Calculated properties

* rhombohedral SbI₃(011̄2) covered by orthorhombic Ru₂Si(100): r²SCAN+rVV10 (remark: this method failed a lab check: work of separation) work of separation 2.25 J/m2
* a-La₀.₉Be₀.₁O₀.₈₈N₀.₃₈ gate dielectric on GaN: r²SCAN with hybrid band edges (remark: a learned potential made the glass) ΔEv (GaN relative to La₀.₉Be₀.₁O₀.₈₈N₀.₃₈) -0.914 eV
* P31c Si3N4(10-10) on Fm-3m MgSe(100): r²SCAN+rVV10 work of separation 1.32 J/m2, shortest nearest-neighbor distance across the interface 2.00 angstrom, interface dipole potential step ΔV -0.50 eV
* MoNi3 on GaP(001): r²SCAN with HSE06 band edges (remark: this method failed its lab check) Schottky barrier to the conduction band 1.36 eV, Schottky barrier to the valence band 0.87 eV